Crystal  Space group  System  Theory  Result
AlB7N8  P-6m2  at 6 GPa  PBE+D3(BJ)  m$_{h}$* (harmonic average over directions) 1.361 m_0
bismuth selenide bromide  Pnma  -  PBE+D3(BJ)  heat of formation -0.66 eV/atom
Ni$_{6}$SbTe$_{2}$  I4mm  -  DFT (r2SCAN)  DOS within ~0.2 eV of E$_{F}$ 0.643 states/eV per atom
Mn$_{4}$Ni$_{3}$Pd  Im$\bar{3}$m  -  CHGNet 0.3.0 (machine-learned potential)  V/N 13.1 Å3/atom